We ran r²SCAN + transition-state theory with r²SCAN vibrations on the Si vacancy in NiSi in Pnma (remark: this method missed its lab check on diffusion in compounds) and found that its base-10 logarithm of the c-axis defect diffusivity in cm²/s at 300 °C is -14.3.
We ran RPBE + transition-state theory with r²SCAN vibrations on the Al self-interstitial in Al3Sc in Pm-3m (remark: the same calculation in r2SCAN missed its lab check on diffusion in compounds; the barrier is too low for transition-state theory; no saddle was resolved above the path's highest minimum; the saddle point is unconfirmed) and found that its log₁₀ of the defect's own diffusivity (cm²/s, not multiplied by defect concentration) at 300 °C is -4.2.
When interstitial Ni in Ni5Al3 in Cmmm (with the a axis shorter than b) is calculated with r²SCAN + transition-state theory with r²SCAN vibrations (remark: this method missed its lab check on diffusion in compounds), the log10(D_defect,a / cm² s⁻¹) at 300 °C is -6.8.
When the Si vacancy on Si-terminated MnP-type RhSi(011) (ideal cut, lowest-energy termination) is calculated with RPBE + transition-state theory with r²SCAN vibrations (remark: the same calculation in r2SCAN missed its lab check on pure metals' adatoms), the log10 of the defect diffusivity perpendicular to [100] in cm²/s at 300 °C is -15.1, the common logarithm of the surface mass-transport product δD (cm³/s) across [100] in stoichiometric material at 100 °C is -44.8, the common logarithm of the surface mass-transport product δD (cm³/s) across [100] in stoichiometric material at 300 °C is -32.3 and the common logarithm of the surface mass-transport product δD (cm³/s) across [100] in stoichiometric material at 400 °C is -28.9.
When the Ca vacancy on Ca-terminated C15 Al2Ca(100) (ideal cut, lowest-energy termination) is calculated with RPBE + transition-state theory with r²SCAN vibrations (remark: the same calculation in r2SCAN missed its lab check on pure metals' adatoms; this ideal face wouldn't be stable in equilibrium), the log10 of the single-defect diffusivity D in cm²/s at T = 300 °C along the slower of two orthogonal in-plane directions is -12.9.
We ran PBEsol + transition-state theory with r²SCAN vibrations on the Ni adatom on Al/Ni-terminated D513 Ni2Al3(01-11) (ideal cut, lowest-energy termination) (remark: the same calculation in r2SCAN missed its lab check on pure metals' adatoms; a lower form of the defect may exist; this ideal face wouldn't be stable in equilibrium) and found that its log10 of the [100]-direction defect diffusion coefficient in cm²/s at 300 °C is -12.2, its log10(δD_s / cm³ s⁻¹) at 100 °C along [100], stoichiometric crystal is -43.6, its log10(δD_s / cm³ s⁻¹) at 300 °C along [100], stoichiometric crystal is -31.8 and its log10(δD_s / cm³ s⁻¹) at 400 °C along [100], stoichiometric crystal is -28.5.
We ran r²SCAN + transition-state theory with r²SCAN vibrations on the Al self-interstitial in AlAu in P21/m (cell with β = 92°) (remark: this method missed its lab check on diffusion in compounds; a lower path may exist) and found that its log10 of the defect's own diffusion coefficient in cm²/s at 300 °C across (100) is -5.6.
We ran PBEsol + transition-state theory with r²SCAN vibrations on the Al self-interstitial in Al3Zr in I4/mmm (D023 structure) (remark: the same calculation in r2SCAN missed its lab check on diffusion in compounds; a lower path may exist) and found that its base-10 logarithm of the c-axis defect diffusivity in cm²/s at 300 °C is -12.6.
When the Al vacancy on Al/Cu-terminated C2/m CuAl(20-1) (top atoms shifted to the lowest form found in the cut's own cell, cell with β = 125°) is calculated with RPBE + transition-state theory with r²SCAN vibrations (remark: the same calculation in r2SCAN missed its lab check on pure metals' adatoms; its lowest form is Cu vacancy plus Cu on Al's site; this form of the face wouldn't be stable in equilibrium), the log10 of the defect diffusivity perpendicular to [0-10] in cm²/s at 300 °C is -8.8, the common logarithm of the surface mass-transport product δD (cm³/s) across [0-10] in stoichiometric material at 100 °C is -25.5, the common logarithm of the surface mass-transport product δD (cm³/s) across [0-10] in stoichiometric material at 300 °C is -19.3 and the common logarithm of the surface mass-transport product δD (cm³/s) across [0-10] in stoichiometric material at 400 °C is -17.6.
We ran r²SCAN + transition-state theory with r²SCAN vibrations on an adatom of silicon on the Si–Ta-terminated (110) facet of Ta2Si in the CuAl2 structure (ideal cut, lowest-energy termination) (remark: this method missed its lab check on pure metals' adatoms; this ideal face wouldn't be stable in equilibrium) and found that its log10 of the [001]-direction defect diffusion coefficient in cm²/s at 300 °C is -11.6.
When complex of one Si atom on an Nb site and one Nb vacancy in NbSi2 in P6222 is calculated with r²SCAN + transition-state theory with r²SCAN vibrations (remark: this method missed its lab check on diffusion in compounds; a lower path may exist), the base-10 logarithm of the c-axis defect diffusivity in cm²/s at 300 °C is -36.4.
We ran RPBE + transition-state theory with r²SCAN vibrations on the homoepitaxial Ru adatom on hcp Ru(0001) (ideal cut) (remark: the same calculation in r2SCAN missed its lab check) and found that its log10 of the surface-defect hopping diffusivity in cm²/s at 300 °C is -7.4, its log10 of the mass-transport surface diffusion coefficient multiplied by layer thickness (δD, cm³/s) at 100 °C is -34.2, its log10 of the mass-transport surface diffusion coefficient multiplied by layer thickness (δD, cm³/s) at 300 °C is -25.8 and its log10 of the mass-transport surface diffusion coefficient multiplied by layer thickness (δD, cm³/s) at 400 °C is -23.4.
We ran PBEsol + transition-state theory with r²SCAN vibrations on the Ti self-interstitial in Si2Ti in Fddd (with a the shortest axis and c the longest) (remark: the same calculation in r2SCAN missed its lab check on diffusion in compounds) and found that its log10(D_defect,a / cm² s⁻¹) at 300 °C is -10.7.
When the Lu vacancy in Al3Lu in Pm-3m is calculated with r²SCAN + transition-state theory with r²SCAN vibrations (remark: this method missed its lab check on diffusion in compounds; a lower path may exist), the log₁₀ of the defect's own diffusivity (cm²/s, not multiplied by defect concentration) at 300 °C is -33.5.
When the Pd atom adsorbed on the Pd termination of Fe2P-type Pd2Si(11-20) (ideal cut, lowest-energy termination) is calculated with r²SCAN + transition-state theory with r²SCAN vibrations (remark: this method missed its lab check on pure metals' adatoms; the vibrations may not be converged with the k-points; a lower path may exist; this ideal face wouldn't be stable in equilibrium; the crystal distorts easily, so it may depend on the cell; may be far off, as the crystal is nearly unstable; an unusually small prefactor, for which the harmonic approximation is untested), the log10 of the defect diffusivity perpendicular to [001] in cm²/s at 300 °C is -13.9.
When the Al vacancy on Al/Ta-terminated D022 Al3Ta(112) (ideal cut) is calculated with r²SCAN + transition-state theory with r²SCAN vibrations (remark: this method missed its lab check on pure metals' adatoms; its lowest form is Ta vacancy plus Ta on Al's site), the log10 of the [11-1]-direction defect diffusion coefficient in cm²/s at 300 °C is -20.2, the log10(δD_s / cm³ s⁻¹) at 100 °C along [11-1], stoichiometric crystal is -54.4, the log10(δD_s / cm³ s⁻¹) at 300 °C along [11-1], stoichiometric crystal is -38.5 and the log10(δD_s / cm³ s⁻¹) at 400 °C along [11-1], stoichiometric crystal is -34.1.
We ran RPBE + transition-state theory with r²SCAN vibrations on Al-Lu divacancy in Al2Lu in Fd-3m (remark: the same calculation in r2SCAN missed its lab check on diffusion in compounds) and found that its log₁₀ of the defect's own diffusivity (cm²/s, not multiplied by defect concentration) at 300 °C is -8.6.
We ran r²SCAN + transition-state theory with r²SCAN vibrations on the Pd vacancy in PdSi in Pnma (remark: this method missed its lab check on diffusion in compounds; a lower path may exist) and found that its base-10 logarithm of the c-axis defect diffusivity in cm²/s at 300 °C is -20.6.
We ran RPBE + transition-state theory with r²SCAN vibrations on complex of one Al atom on an Rh site and one Rh vacancy in AlRh in Pm-3m (remark: the same calculation in r2SCAN missed its lab check on diffusion in compounds) and found that its log₁₀ of the defect's own diffusivity (cm²/s, not multiplied by defect concentration) at 300 °C is -28.5.
We ran RPBE + transition-state theory with r²SCAN vibrations on Al on Mo's site paired with one Mo vacancy in Mo3Al in Pm-3n (remark: the same calculation in r2SCAN missed its lab check on diffusion in compounds) and found that its log₁₀ of the defect's own diffusivity (cm²/s, not multiplied by defect concentration) at 300 °C is -27.8.
When an adatom of silicon on the Si–Zr-terminated (001) facet of ZrSi in the CrB structure (ideal cut) is calculated with RPBE + transition-state theory with r²SCAN vibrations (remark: the same calculation in r2SCAN missed its lab check on pure metals' adatoms; this ideal face wouldn't be stable in equilibrium), the log10 of the [100]-direction defect diffusion coefficient in cm²/s at 300 °C is -10.9.
We ran r²SCAN + transition-state theory with r²SCAN vibrations on the Al(331) surface vacancy (fcc) (ideal cut) (remark: this method missed its lab check on pure metals' adatoms) and found that its log10 of the [-110]-direction defect diffusion coefficient in cm²/s at 300 °C is -7.7, its log10 of the surface diffusion coefficient for mass transport times layer thickness, δD_s in cm³/s, along [-110] at 100 °C is -21.3, its log10 of the surface diffusion coefficient for mass transport times layer thickness, δD_s in cm³/s, along [-110] at 300 °C is -17.4 and its log10 of the surface diffusion coefficient for mass transport times layer thickness, δD_s in cm³/s, along [-110] at 400 °C is -16.2.
We ran r²SCAN + transition-state theory with r²SCAN vibrations on complex of one Nb atom on an Al site and one Al vacancy in Al3Nb in I4/mmm (D022 structure) (remark: this method missed its lab check on diffusion in compounds; uses lower magnetic states in which it wasn't relaxed) and found that its base-10 logarithm of the c-axis defect diffusivity in cm²/s at 300 °C is -16.9.
We ran PBEsol + transition-state theory with r²SCAN vibrations on the lanthanum adatom on the Si termination of ThSi2-type LaSi2(112) (ideal cut, lowest-energy termination) (remark: the same calculation in r2SCAN missed its lab check on pure metals' adatoms; this ideal face wouldn't be stable in equilibrium) and found that its log10 of the defect diffusivity perpendicular to [-110] in cm²/s at 300 °C is -11.5, its common logarithm of the surface mass-transport product δD (cm³/s) across [-110] in stoichiometric material at 100 °C is -65.5, its common logarithm of the surface mass-transport product δD (cm³/s) across [-110] in stoichiometric material at 300 °C is -45.5 and its common logarithm of the surface mass-transport product δD (cm³/s) across [-110] in stoichiometric material at 400 °C is -39.9.